Relaxed structures from a DFT study of these cases:
- an O vacancy near the interface of amorphous Al2O3 on amorphous In3GaZn2O8
- an O vacancy with added H near the interface of amorphous Al2O3 on amorphous In3GaZn2O8

They can include metastable forms and reference structures, such as a clean host or a free molecule. Learned potentials proposed many of the starting structures, and made any amorphous part.

A periodic cell (Al52Ga10HIn30O157Zn20, charge +3), relaxed in r2SCAN:
270
Lattice="11 0 0 0 11 0 0 0 26.1985" pbc="T T T"
O 7.537 9.5 0.324
O 0.314 10.062 0.256
O 5.4 7.115 0.38
In 8.197 3.542 0.486
In 2.517 3.738 0.727
Zn 3.612 0.342 0.785
Zn 6.981 0.29 0.864
O 9.17 5.219 1.022
Ga 5.678 5.283 1.067
O 5.995 3.229 1.189
In 3.406 7.45 1.162
O 1.282 7.73 1.187
In 9.399 9.117 1.154
O 3.818 5.219 1.466
In 0.06 6.017 1.476
O 9.152 2.23 1.738
Zn 0.022 2.381 1.702
O 3.262 9.679 1.755
O 3.287 2.032 1.926
Zn 1.327 9.741 2.005
O 0.985 3.975 2.305
O 5.854 0.138 2.438
O 9.45 7.481 2.444
O 0.854 0.771 2.63
O 8.852 10.544 2.615
O 6.49 5.742 2.725
In 5.319 2.133 2.838
Zn 8.428 5.745 2.76
O 3.962 7.274 3.186
Ga 2.349 1.529 3.493
Zn 4.132 5.211 3.47
Ga 10.301 0.073 3.624
Zn 8.874 2.74 3.573
O 0.583 6.508 3.647
In 4.292 9.49 3.58
O 0.231 9.424 3.658
O 7.151 1.993 3.97
O 9.421 4.53 4.043
O 4.71 3.544 4.249
Ga 10.201 7.724 4.154
In 7.266 10.729 4.175
O 3.636 0.435 4.292
Zn 2.33 7.127 4.327
O 6.15 8.966 4.251
In 0.638 4.444 4.368
In 6.41 6.931 4.617
O 10.029 1.534 4.66
O 1.777 2.588 4.878
O 2.653 5.298 4.867
O 8.535 7.149 5.04
O 2.975 8.748 5.203
Zn 1.188 9.467 5.386
O 8.894 10.186 5.555
In 6.338 2.911 5.671
O 6.841 5.023 5.703
O 10.856 8.091 5.926
Zn 4.359 0.547 6.085
O 6.441 0.549 6.069
In 8.949 5.036 6.098
In 3.168 3.854 6.181
O 5.156 6.96 6.311
O 0.088 4.839 6.367
In 9.059 1.058 6.513
Zn 1.173 1.542 6.454
O 4.566 2.397 6.693
O 8.138 3.003 6.837
O 1.341 10.64 6.847
In 8.896 8.447 6.858
Zn 0.407 6.575 7.112
In 3.892 8.326 7.114
Zn 5.829 5.479 7.334
O 10.637 1.78 7.525
O 2.107 2.802 7.683
O 9.357 6.47 7.693
O 4.335 10.368 7.665
O 1.819 7.808 7.841
O 7.17 8.816 7.97
O 4.156 4.712 8.13
In 6.429 10.835 8.099
Ga 0.938 9.505 8.202
O 8.333 0.622 8.509
In 3.922 2.581 8.773
O 10.173 9.211 8.76
In 7.744 2.794 8.939
In 0.335 2.941 9.005
O 6.821 4.855 8.959
O 5.883 1.763 9.087
O 4.376 8.087 9.228
Zn 8.658 5.602 9.272
O 9.48 3.862 9.72
Zn 2.388 7.61 9.78
In 6.563 8.129 9.823
O 1.816 9.693 9.834
In 3.952 10.181 9.887
O 3.198 1.131 10.117
In 4.866 5.204 10.065
In 9.194 0.128 10.337
O 1.854 3.583 10.276
Ga 10.143 8.074 10.255
O 6.108 10.15 10.305
O 0.56 6.946 10.385
O 8.507 7.202 10.44
O 10.804 1.384 10.456
Zn 1.41 0.406 10.709
O 4.532 3.337 10.91
O 7.94 1.777 11.016
O 3.24 6.311 11.039
Zn 5.942 1.908 11.114
O 6.012 6.547 11.159
In 1.43 5.293 11.362
Ga 2.905 2.63 11.621
O 9.85 9.424 11.578
In 9.329 3.101 11.89
O 3.776 9.476 11.947
Zn 7.814 6.426 12.167
In 4.549 7.503 12.327
O 2.001 1.185 12.422
O 10.869 4.404 12.375
Zn 5.764 10.361 12.409
O 7.796 4.505 12.454
O 5.144 1.151 12.695
O 6.358 8.559 12.772
O 2.394 3.973 12.918
O 9.991 1.48 13.271
Ga 10.027 8.706 13.3
O 0.74 8.104 13.627
In 2.512 9.461 13.587
Ga 0.757 1.284 13.746
O 8.764 7.304 13.707
Al 7.003 4.115 13.966
Al 0.631 4.208 13.956
O 3.427 7.542 13.996
O 5.32 3.619 14.124
Ga 5.868 1.655 14.325
Zn 3.636 4.465 14.289
O 6.879 10.893 14.326
O 7.563 2.529 14.452
In 7.205 8.83 14.618
O 1.225 10.751 14.605
O 9.486 9.781 14.735
O 10.016 4.655 14.78
O 1.548 5.439 14.815
In 8.75 0.872 14.858
O 0.925 2.722 14.91
O 7.188 5.584 14.987
Al 0.946 7.074 15.076
Al 8.986 6.071 15.224
O 3.243 9.486 15.638
O 4.08 5.839 15.839
O 10.315 7.238 15.809
Al 3.763 7.731 15.812
O 5.72 7.723 15.806
O 5.344 1.509 16.162
Al 5.812 5.864 16.164
O 3.125 3.596 16.331
Al 9.863 8.905 16.29
Al 1.91 10.464 16.264
Al 10.093 3.947 16.402
O 2.062 7.213 16.413
O 9.829 2.234 16.647
Al 1.586 2.713 16.6
Al 2.403 5.371 16.559
O 8.14 8.551 16.605
O 7.923 0.46 16.863
O 2.097 1.094 16.873
O 8.833 5.042 16.924
Al 4.657 2.947 16.979
O 5.896 4.212 17.039
O 0.347 9.695 16.982
O 0.723 4.291 17.059
Al 6.214 0.376 17.248
O 5.555 9.767 17.325
Al 6.579 8.265 17.4
O 6.605 6.408 17.782
Al 8.76 1.594 17.87
Al 7.432 4.636 17.881
O 4.105 7.711 17.946
O 2.688 10.229 18.169
O 2.49 5.377 18.411
Al 4.186 9.386 18.38
O 4.236 2.147 18.502
O 7.684 2.899 18.472
Al 2.624 1.109 18.724
O 1.532 2.587 18.718
Al 0.97 9.628 18.676
O 6.222 0.478 19.044
Al 1.049 4.4 18.975
Al 2.947 6.945 19.011
O 1.574 8.037 19.242
O 6.88 8.443 19.229
O 9.517 0.879 19.276
O 10.345 3.46 19.262
O 10.259 9.009 19.347
H 7.328 2.756 19.366
O 10.827 5.887 19.352
O 7.947 5.291 19.547
Al 6.872 6.715 19.54
O 0.919 0.213 19.553
Al 0.048 1.863 19.551
Al 0.039 7.51 19.924
Al 5.066 1.537 19.997
Al 9.575 4.82 19.979
O 4.55 9.446 20.126
Al 9.482 10.351 20.211
Al 6.326 9.954 20.269
O 3.373 0.892 20.427
O 3.514 6.732 20.695
O 6.022 2.908 20.932
O 1.701 4.377 20.91
O 5.916 6.189 20.898
O 7.951 10.218 20.985
O 0.476 1.894 21.286
O 5.635 0.429 21.394
Al 0.943 0.18 21.479
O 2.034 9.809 21.544
Al 3.777 10.421 21.479
Al 5.892 4.56 21.631
O 0.129 7.405 21.649
O 9.768 4.726 21.688
Al 2.831 5.487 21.702
O 10.372 10.432 21.716
Al 4.922 7.495 21.798
O 6.211 8.736 21.951
Al 1.308 3.123 22.125
O 4.208 4.505 22.333
Al 6.546 1.671 22.354
Al 1.696 8.199 22.481
Al 0.073 5.786 22.626
Al 7.555 9.629 22.624
O 8.175 2.352 22.744
O 3.572 8.4 22.665
O 7.119 4.865 22.917
O 1.852 6.34 22.886
O 2.648 2.375 23.057
Al 8.786 4.172 23.077
O 3.976 10.947 23.276
O 0.956 0.363 23.431
O 0.573 4.076 23.375
Al 10.43 10.056 23.442
O 8.953 8.943 23.469
O 7.011 0.113 23.553
Al 4.02 3.295 23.617
O 5.102 6.691 23.576
O 5.541 2.404 23.679
O 9.716 5.928 23.795
Al 2.585 0.782 23.882
O 0.684 8.805 23.894
Al 8.575 1.59 24.327
Al 6.488 5.854 24.268
Al 4.104 8.007 24.294
Al 5.395 10.869 24.36
Al 9.183 7.441 24.46
O 9.813 0.358 24.612
O 9.325 3.391 24.674
O 7.486 7.177 24.885
O 5.349 9.169 24.858
Al 0.059 3.83 25.042
Al 0.499 0.59 25.442
O 3.943 3.37 25.365
O 2.755 8.004 25.375
O 2.317 0.544 25.561
Al 5.655 2.622 25.63
O 6.419 4.651 25.551
O 7.426 1.834 25.668
Al 0.951 8.404 25.671
O 5.163 0.809 25.845
O 10.198 7.791 25.836
O 0.464 2.318 25.92
Al 6.503 8.283 25.881
O 0.985 4.966 26.007

A periodic cell (Al52Ga10In30O157Zn20, charge +2), relaxed in HSE06:
269
Lattice="11 0 0 0 11 0 0 0 26.1985" pbc="T T T"
O 0.308 10.057 0.244
O 7.532 9.486 0.326
In 8.228 3.529 0.446
O 5.404 7.135 0.375
In 2.541 3.753 0.727
Zn 3.594 0.347 0.771
Zn 6.937 0.262 0.849
O 9.184 5.195 1.039
Ga 5.698 5.304 1.056
In 3.412 7.462 1.147
In 9.388 9.097 1.139
O 6.018 3.234 1.173
O 1.283 7.709 1.156
In 0.065 6.005 1.45
O 3.841 5.226 1.456
O 9.171 2.248 1.734
Zn 0.042 2.382 1.66
O 3.262 9.681 1.76
O 3.3 2.034 1.93
Zn 1.326 9.731 1.984
O 1.007 3.972 2.294
O 9.469 7.475 2.43
O 5.858 0.148 2.456
O 0.868 0.78 2.618
O 8.861 10.507 2.624
O 6.494 5.765 2.725
In 5.356 2.142 2.81
Zn 8.439 5.733 2.764
O 3.936 7.284 3.165
Ga 2.364 1.529 3.494
Zn 4.147 5.199 3.462
Ga 10.323 0.074 3.575
Zn 8.886 2.71 3.574
O 0.592 6.499 3.627
In 4.274 9.476 3.587
O 0.248 9.428 3.656
O 7.158 1.974 3.982
O 9.428 4.506 4.048
Ga 10.215 7.718 4.14
O 4.739 3.523 4.216
O 6.139 8.964 4.229
In 7.271 10.717 4.19
O 3.587 0.389 4.314
In 0.65 4.447 4.344
Zn 2.337 7.106 4.329
In 6.441 6.943 4.627
O 10.017 1.479 4.659
O 1.778 2.59 4.873
O 2.68 5.274 4.867
O 8.546 7.15 5.025
O 2.97 8.726 5.224
Zn 1.192 9.467 5.401
O 8.841 10.174 5.619
In 6.332 2.911 5.654
O 6.858 5.018 5.698
O 10.852 8.084 5.909
Zn 4.377 0.543 6.081
O 6.424 0.533 6.07
In 8.963 4.994 6.093
In 3.135 3.846 6.211
O 0.105 4.865 6.316
O 5.184 6.968 6.309
In 9.075 1.043 6.531
Zn 1.15 1.563 6.467
O 4.563 2.409 6.671
O 8.098 2.976 6.836
In 8.905 8.42 6.864
O 1.219 10.653 6.865
Zn 0.395 6.58 7.101
In 3.907 8.311 7.117
Zn 5.84 5.465 7.327
O 10.587 2.001 7.428
O 2.125 2.773 7.713
O 9.337 6.424 7.676
O 4.357 10.346 7.661
O 1.829 7.794 7.832
O 7.187 8.805 7.978
O 4.165 4.696 8.124
In 6.46 10.82 8.088
Ga 0.934 9.475 8.211
O 8.362 0.607 8.539
O 10.186 9.127 8.742
In 3.955 2.553 8.76
In 7.761 2.784 8.94
In 0.324 2.901 9.049
O 6.814 4.84 8.964
O 5.913 1.748 9.078
O 4.387 8.074 9.213
Zn 8.652 5.585 9.287
O 9.467 3.837 9.762
Zn 2.375 7.6 9.783
In 6.561 8.116 9.81
O 1.848 9.66 9.817
In 3.977 10.157 9.877
O 3.241 1.104 10.092
In 4.852 5.203 10.056
O 10.855 1.261 10.34
O 1.811 3.6 10.291
Ga 10.126 8.066 10.275
O 6.119 10.124 10.3
In 9.172 0.15 10.409
O 0.546 6.943 10.424
O 8.493 7.192 10.447
Zn 1.476 0.375 10.709
O 4.514 3.332 10.871
O 7.949 1.794 11.036
O 3.229 6.303 11.027
Zn 5.928 1.896 11.106
O 5.982 6.559 11.138
In 1.415 5.301 11.398
Ga 2.885 2.678 11.614
O 9.821 9.42 11.589
O 3.765 9.466 11.946
In 9.258 3.149 11.977
Zn 7.772 6.485 12.212
In 4.536 7.501 12.321
O 1.998 1.234 12.392
O 10.863 4.387 12.405
Zn 5.785 10.336 12.416
O 7.759 4.552 12.481
O 5.182 1.127 12.692
O 6.349 8.525 12.799
O 2.413 4.014 12.91
O 9.998 1.492 13.267
Ga 10.021 8.72 13.332
O 0.734 8.112 13.644
In 2.518 9.435 13.601
Ga 0.771 1.304 13.734
O 8.756 7.336 13.741
Al 6.99 4.13 13.999
Al 0.598 4.224 13.997
O 3.432 7.54 13.991
O 5.323 3.593 14.118
Ga 5.905 1.642 14.317
Zn 3.638 4.435 14.326
O 6.93 10.891 14.305
O 7.592 2.533 14.394
In 7.193 8.842 14.644
O 1.267 10.773 14.578
O 9.997 4.66 14.815
O 1.533 5.454 14.82
O 9.517 9.811 14.755
In 8.783 0.9 14.909
O 0.951 2.73 14.898
O 7.175 5.601 14.996
Al 0.934 7.084 15.096
Al 8.967 6.079 15.287
O 3.241 9.48 15.629
O 4.075 5.85 15.836
O 10.311 7.256 15.827
Al 3.764 7.729 15.817
O 5.712 7.734 15.802
O 5.38 1.508 16.146
Al 5.811 5.878 16.196
O 3.126 3.598 16.326
Al 9.861 8.925 16.301
Al 1.922 10.474 16.254
Al 10.064 3.951 16.449
O 2.062 7.215 16.416
O 9.866 2.219 16.633
Al 1.578 2.718 16.608
Al 2.403 5.377 16.561
O 8.138 8.546 16.595
O 7.962 0.447 16.872
O 2.112 1.101 16.858
O 8.814 5.077 16.937
Al 4.68 2.947 16.96
O 5.862 4.244 17.014
O 0.368 9.7 16.968
O 0.72 4.298 17.055
Al 6.255 0.396 17.264
O 5.572 9.78 17.303
Al 6.575 8.265 17.404
O 6.576 6.429 17.781
Al 8.722 1.667 17.892
Al 7.426 4.507 17.899
O 4.097 7.735 17.94
O 2.708 10.24 18.157
O 7.647 2.877 18.378
O 2.481 5.391 18.409
Al 4.213 9.409 18.375
O 4.261 2.142 18.471
Al 2.66 1.122 18.704
O 1.55 2.588 18.695
Al 0.986 9.636 18.66
Al 1.045 4.407 18.972
Al 2.946 6.96 19.002
O 6.2 0.423 19.05
O 9.555 0.875 19.242
O 1.573 8.046 19.239
O 6.874 8.439 19.232
O 10.381 3.465 19.251
O 10.267 9.016 19.322
O 10.816 5.882 19.363
O 0.948 0.21 19.546
Al 0.063 1.856 19.522
O 7.94 5.305 19.541
Al 6.865 6.702 19.517
Al 0.034 7.512 19.906
Al 5.129 1.575 19.963
Al 9.547 4.794 19.956
O 4.552 9.435 20.135
Al 9.49 10.365 20.178
Al 6.332 9.951 20.26
O 3.414 0.918 20.397
O 3.507 6.735 20.687
O 1.714 4.381 20.907
O 5.909 6.207 20.897
O 5.92 2.922 21.01
O 7.966 10.209 20.966
O 0.502 1.891 21.264
Al 0.952 0.179 21.448
O 5.653 0.432 21.397
Al 3.811 10.477 21.446
Al 5.873 4.583 21.632
O 0.135 7.419 21.63
O 2.07 9.84 21.561
O 9.759 4.714 21.672
Al 2.827 5.501 21.706
O 10.386 10.429 21.689
Al 4.918 7.52 21.778
O 6.207 8.759 21.957
Al 1.32 3.123 22.107
Al 6.517 1.721 22.325
O 4.196 4.539 22.376
Al 1.7 8.201 22.466
Al 0.062 5.783 22.591
Al 7.562 9.645 22.601
O 8.154 2.357 22.738
O 3.558 8.371 22.669
O 7.114 4.864 22.915
O 1.83 6.341 22.877
O 2.65 2.373 23.058
Al 8.778 4.155 23.056
O 3.986 10.952 23.263
O 0.943 0.367 23.43
O 0.571 4.069 23.353
O 8.956 8.945 23.442
Al 10.433 10.053 23.411
O 7.045 0.125 23.564
Al 4.022 3.292 23.62
O 5.124 6.715 23.583
O 5.532 2.38 23.708
O 9.721 5.94 23.768
Al 2.582 0.769 23.859
O 0.685 8.809 23.881
Al 8.517 1.528 24.289
Al 6.5 5.862 24.259
Al 4.112 8.018 24.286
Al 5.406 10.893 24.337
Al 9.192 7.449 24.43
O 9.798 0.342 24.583
O 9.321 3.395 24.658
O 5.354 9.191 24.844
O 7.501 7.185 24.875
Al 0.061 3.804 25.011
Al 0.492 0.574 25.397
O 3.949 3.365 25.371
O 2.766 8.018 25.374
O 2.313 0.528 25.537
Al 5.66 2.616 25.631
O 6.434 4.676 25.556
O 7.426 1.829 25.665
Al 0.949 8.407 25.652
O 10.194 7.799 25.816
Al 6.503 8.287 25.85
O 5.171 0.797 25.85
O 0.451 2.291 25.888
O 0.985 4.923 26.003

A periodic cell (Al52Ga10In30O157Zn20, charge +2), relaxed in HSE06:
269
Lattice="11 0 0 0 11 0 0 0 26.1985" pbc="T T T"
O 0.3 10.036 0.226
O 7.523 9.479 0.28
In 8.196 3.51 0.483
O 5.478 7.163 0.586
In 2.551 3.751 0.732
Zn 6.933 0.248 0.836
Zn 3.59 0.339 0.786
O 9.216 5.161 1.038
Ga 5.713 5.296 1.1
In 3.428 7.458 1.128
In 9.363 9.077 1.128
O 5.973 3.173 1.187
O 1.289 7.691 1.156
O 3.849 5.219 1.453
In 0.083 5.984 1.461
O 9.169 2.226 1.734
Zn 0.04 2.382 1.656
O 3.262 9.667 1.754
O 3.291 2.026 1.93
Zn 1.327 9.709 1.971
O 1.015 3.965 2.292
O 5.858 0.129 2.445
O 9.47 7.467 2.428
O 0.865 0.765 2.595
O 8.861 10.495 2.605
In 5.332 2.114 2.837
O 6.525 5.686 2.773
Zn 8.467 5.718 2.758
O 3.928 7.272 3.161
Ga 2.351 1.508 3.484
Zn 4.149 5.207 3.458
Ga 10.324 0.058 3.557
Zn 8.892 2.71 3.571
O 0.592 6.49 3.63
O 0.256 9.418 3.644
In 4.29 9.451 3.574
O 7.165 1.97 3.961
O 9.458 4.497 4.042
Ga 10.225 7.719 4.136
O 4.742 3.536 4.229
O 6.162 8.939 4.199
In 7.28 10.702 4.174
O 3.6 0.381 4.284
Zn 2.337 7.11 4.323
In 0.669 4.432 4.351
O 10.054 1.484 4.627
In 6.465 6.926 4.617
O 1.8 2.579 4.868
O 2.678 5.279 4.858
O 8.569 7.145 5.026
O 2.992 8.718 5.224
Zn 1.217 9.466 5.381
In 6.376 2.904 5.644
O 8.882 10.168 5.582
O 6.892 5.01 5.698
O 10.878 8.091 5.905
O 6.431 0.501 6.023
Zn 4.395 0.518 6.051
In 8.993 5.011 6.078
In 3.206 3.846 6.16
O 0.127 4.846 6.329
O 5.215 6.971 6.3
In 9.161 1.04 6.495
Zn 1.223 1.565 6.487
O 4.6 2.388 6.63
O 8.178 2.968 6.777
O 1.264 10.65 6.844
In 8.927 8.43 6.86
Zn 0.427 6.579 7.081
In 3.941 8.305 7.123
Zn 5.895 5.486 7.324
O 10.663 1.936 7.487
O 4.369 10.334 7.624
O 2.189 2.818 7.695
O 9.395 6.451 7.653
O 1.849 7.79 7.844
O 7.229 8.783 8.005
In 6.491 10.798 8.041
O 4.235 4.712 8.103
Ga 0.987 9.487 8.202
O 8.415 0.579 8.441
In 4.052 2.575 8.705
O 10.242 9.178 8.781
In 7.843 2.8 8.872
O 6.899 4.839 8.933
O 6.005 1.752 8.951
In 0.425 3.001 9.006
O 4.411 8.099 9.239
Zn 8.695 5.635 9.256
O 9.55 3.89 9.696
Zn 2.393 7.579 9.777
O 1.879 9.706 9.812
In 6.609 8.203 9.9
In 4.007 10.17 9.86
O 3.309 1.134 10.03
In 4.939 5.207 10.05
In 9.307 0.145 10.248
O 6.114 10.224 10.217
O 1.866 3.669 10.316
Ga 10.218 8.092 10.315
O 10.901 1.402 10.397
O 8.57 7.238 10.421
Zn 1.533 0.462 10.644
O 0.621 6.964 10.552
O 4.667 3.292 10.749
O 8.049 1.778 10.902
Zn 6.048 1.747 10.956
O 3.294 6.324 11.01
O 6.06 6.557 11.139
Ga 3.037 2.723 11.541
O 9.927 9.526 11.547
In 1.517 5.298 11.568
In 9.394 3.102 11.807
O 3.737 9.546 12.005
Zn 7.91 6.414 12.127
O 2.127 1.286 12.328
In 4.518 7.519 12.273
O 10.909 4.375 12.478
O 7.95 4.527 12.492
O 5.331 1.272 12.675
O 6.259 8.606 12.682
Zn 5.534 10.388 12.749
O 2.808 4.102 12.789
O 10.033 1.527 13.253
Ga 9.974 8.904 13.31
O 8.718 7.548 13.55
Ga 0.842 1.397 13.579
In 2.455 9.43 13.617
O 0.656 8.224 13.742
O 3.407 7.542 13.985
Ga 5.872 2.099 14.191
O 5.653 3.949 14.186
Al 7.535 4.231 14.174
Al 0.107 4.263 14.2
Zn 3.8 4.532 14.275
O 7.673 2.462 14.486
In 7.148 8.574 14.548
O 1.261 10.876 14.532
O 0.937 2.815 14.724
O 6.379 10.507 14.656
O 9.483 4.553 14.823
O 1.221 5.457 14.82
O 9.444 9.943 14.788
In 9.117 1.11 15.14
Al 0.825 7.127 15.128
O 7.28 5.725 15.235
O 3.121 9.456 15.696
O 4 5.801 15.835
Al 8.999 5.978 15.75
Al 3.682 7.698 15.819
O 5.21 1.601 15.895
O 10.212 7.291 15.883
O 5.618 7.706 15.856
Al 5.741 5.836 16.217
Al 1.817 10.532 16.22
Al 6.142 0.113 16.264
O 2.964 3.556 16.288
Al 9.742 8.991 16.292
O 1.996 7.137 16.427
Al 1.232 2.631 16.471
Al 2.247 5.259 16.502
O 8.049 8.542 16.613
O 10.35 2.038 16.654
O 7.809 0.492 16.766
O 2.082 1.144 16.841
Al 4.53 2.931 16.896
O 0.279 9.738 16.945
O 0.569 4.232 17.131
O 5.784 4.192 17.106
O 8.903 5.118 17.291
Al 9.789 3.554 17.377
Al 6.483 8.291 17.416
O 5.518 9.889 17.397
O 6.531 6.394 17.827
O 4.025 7.785 17.904
O 8.051 2.942 18.006
Al 7.328 4.553 17.952
O 2.592 10.307 18.236
Al 4.099 9.458 18.348
Al 7.909 1.242 18.351
O 4.268 2.112 18.426
O 2.436 5.33 18.352
Al 2.66 1.199 18.637
Al 0.861 9.637 18.645
O 1.44 2.502 18.841
Al 2.796 6.951 18.83
Al 1.068 4.339 18.996
O 1.456 8.042 19.147
O 6.47 0.612 19.176
O 10.254 3.44 19.204
O 6.792 8.442 19.24
O 10.136 8.945 19.307
O 9.315 0.846 19.351
O 10.769 5.843 19.397
Al 10.907 1.764 19.542
Al 6.809 6.705 19.552
O 0.645 0.083 19.655
O 7.787 5.205 19.668
Al 10.965 7.489 19.9
Al 5.116 1.611 19.954
Al 9.479 4.812 19.988
O 4.514 9.405 20.15
O 3.386 0.936 20.334
Al 6.355 9.997 20.284
Al 9.511 10.312 20.253
O 3.362 6.776 20.521
O 1.674 4.372 20.877
O 5.772 6.294 20.889
O 5.917 2.952 20.981
O 7.963 10.14 21.022
O 0.402 1.877 21.291
Al 4.724 7.795 21.331
O 5.564 0.441 21.379
Al 0.869 0.158 21.539
Al 3.776 10.579 21.453
Al 5.829 4.643 21.628
Al 2.797 5.54 21.635
O 0.092 7.418 21.622
O 2.072 9.863 21.59
O 9.735 4.677 21.677
O 10.342 10.353 21.791
O 6.121 8.774 21.933
Al 1.289 3.108 22.091
O 4.141 4.553 22.291
Al 6.471 1.712 22.362
Al 1.66 8.193 22.467
Al 0.04 5.765 22.592
O 3.548 8.234 22.618
Al 7.493 9.594 22.643
O 8.115 2.35 22.747
O 1.791 6.328 22.835
O 7.077 4.893 22.909
O 2.647 2.388 23.035
Al 8.737 4.163 23.07
O 0.557 4.062 23.345
O 3.946 10.938 23.271
O 6.945 0.097 23.53
O 0.936 0.381 23.463
O 8.88 8.898 23.499
Al 10.353 9.99 23.494
Al 3.992 3.367 23.613
O 5.504 2.452 23.692
O 9.685 5.907 23.76
Al 2.576 0.807 23.889
O 0.655 8.787 23.884
O 4.936 6.419 24.03
Al 8.55 1.586 24.315
Al 6.47 5.787 24.343
Al 4.083 7.884 24.251
Al 5.358 10.798 24.352
Al 9.149 7.395 24.468
O 9.767 0.33 24.602
O 9.308 3.377 24.649
O 5.324 9.093 24.811
O 7.47 7.13 24.907
Al 0.052 3.797 25.012
Al 0.485 0.566 25.402
O 3.933 3.357 25.368
O 2.745 8.031 25.357
O 2.304 0.554 25.56
Al 5.636 2.584 25.632
O 6.525 4.616 25.642
O 7.41 1.808 25.658
Al 0.946 8.386 25.658
O 5.147 0.762 25.822
O 10.187 7.771 25.816
O 0.415 2.281 25.88
Al 6.475 8.247 25.87
O 0.99 4.91 25.993
